When a (01-12)-oriented surface of Ga₂Cu₃Pd in P-3m1, #164 (slab: large) is calculated with BEEF-vdW, on RPBE's structures, the adsorption energy of H by BEEF-vdW is 0.00 eV, the adsorption energy of CO by BEEF-vdW is -0.63 eV and the adsorption energy of H less that of CO by BEEF-vdW is 0.63 eV.
We ran BEEF-vdW, on RPBE's structures on a (010)-oriented surface of Al₄Zn₂Au₃Pd₃ in Immm, #71 (slab: large) and found that its adsorption energy of H by BEEF-vdW is 0.36 eV, its adsorption energy of CO by BEEF-vdW is -0.41 eV and its adsorption energy of H less that of CO by BEEF-vdW is 0.77 eV.
We ran BEEF-vdW, on RPBE's structures on a (010)-oriented surface of Ta₂ScC₃ in Immm, #71 (slab: large) and found that its adsorption energy of H by BEEF-vdW is -0.19 eV.
We ran BEEF-vdW, on RPBE's structures on a (100)-oriented surface of Co₂Ge₃Te in P2₁/c, #14 (slab: large) and found that its adsorption energy of H by BEEF-vdW is -0.02 eV, its adsorption energy of S by BEEF-vdW is -0.09 eV and its adsorption energy of H less that of S by BEEF-vdW is 0.07 eV.
We ran BEEF-vdW, on RPBE's structures on a (10-110)-oriented surface of Zr₅C₃N₂ in R-3m, #166 and found that its adsorption energy of H by BEEF-vdW is -0.21 eV, its adsorption energy of N by BEEF-vdW is -0.33 eV and its adsorption energy of H less that of N by BEEF-vdW is 0.12 eV.
When a (10-10)-oriented surface of SnPt₄Sb₃ in P6₃/mmc, #194 (slab: large) is calculated with BEEF-vdW, on RPBE's structures, the adsorption energy of H by BEEF-vdW is 0.04 eV, the adsorption energy of CO by BEEF-vdW is -0.57 eV and the adsorption energy of H less that of CO by BEEF-vdW is 0.61 eV.
We ran BEEF-vdW, on RPBE's structures on a (010)-oriented surface of VFeLiO₄ in Pnma, #62 and found that its adsorption energy of H by BEEF-vdW is 0.34 eV.
We ran BEEF-vdW, on RPBE's structures on the (0001) surface of Ti12Ta8PdPt2Au9C16 in P-3m1 (slab: large) and found that its adsorption energy of H by BEEF-vdW is 0.02 eV, its adsorption energy of OH by BEEF-vdW is 0.71 eV and its adsorption energy of H less that of OH by BEEF-vdW is -0.69 eV.
We ran BEEF-vdW, on RPBE's structures on a (0001)-oriented surface of Sn₂Pt₃Pd₃ in P6₃/mmc, #194 (slab: large) and found that its adsorption energy of H by BEEF-vdW is -0.46 eV, its adsorption energy of CO by BEEF-vdW is -1.64 eV and its adsorption energy of H less that of CO by BEEF-vdW is 1.18 eV.
When a (001)-oriented surface of Ir₃SrGe₃ in I4/mmm, #139 (slab: large) is calculated with BEEF-vdW, on RPBE's structures, the adsorption energy of H by BEEF-vdW is 0.21 eV, the adsorption energy of CO by BEEF-vdW is -0.13 eV and the adsorption energy of H less that of CO by BEEF-vdW is 0.33 eV.
When a (112)-oriented surface of Pt₂LaB₂C in I4/mmm, #139 is calculated with BEEF-vdW, on RPBE's structures, the adsorption energy of H by BEEF-vdW is -0.11 eV, the adsorption energy of CH3 by BEEF-vdW is 0.34 eV and the adsorption energy of H less that of CH3 by BEEF-vdW is -0.45 eV.
We ran BEEF-vdW, on RPBE's structures on a (010)-oriented surface of MnCo₂Ge in Cmcm, #63 and found that its adsorption energy of H by BEEF-vdW is -0.66 eV, its adsorption energy of N by BEEF-vdW is -0.97 eV and its adsorption energy of H less that of N by BEEF-vdW is 0.31 eV.